Calculated properties

LDA (VWN) predicts that Au₃Ni₄ (C2/m) (non-spin-polarized) has a calculated energy gap of 0.0 eV.
DD-r2SCANH predicts that Ga₂Si₂S₅O (Cm) has a calculated energy gap of 2.3 eV.
hybrid DFT (HSE06) gives coesite (SiO₂) (under biaxial strain of -0.8% in the (010) plane) a calculated energy gap of 7.8 eV. In experiments on unstrained SiO2 (quartz, P3121), the band gap is 9.0 eV (approximate).
HSEsol gives Ru₃Ni₃GeSi₅ (P4mm) a calculated energy gap of 0.0 eV.
vdW-DF-C09 gives C₂H₃P (Cmc2₁) (at 4.5 GPa) a calculated energy gap of 1.6 eV.
GW (G0W0 from r2SCAN) predicts that Bi₃GaS₃Te₃ (Pm) (under biaxial strain of +2.4% in the (001) plane) has a calculated energy gap of 1.1 eV.
hybrid DFT (HSE06) gives Ca2B2SiO7 (P-421m) (+2% uniaxial strain along [100]) a calculated energy gap of 7.6 eV.
DFT (r2SCAN) predicts that Ca2Ir4InGe3 (P-4m2) has a calculated energy gap of 0.0 eV.
rev-vdW-DF2 predicts that MgSn4N5 (Immm) has a calculated energy gap of 0.0 eV.
DFT (LDA) gives V6Cr2Mo3In (Immm) a calculated energy gap of 0.0 eV.
revTPSS gives TaMoSi2C4 (P3m1) (P3m1 order with 10% unlike pairs) a calculated energy gap of 0.0 eV.
OFR2 predicts that C₂₆H₈I₂F₁₄N₂O₄ (P-1) has a calculated energy gap of 1.7 eV.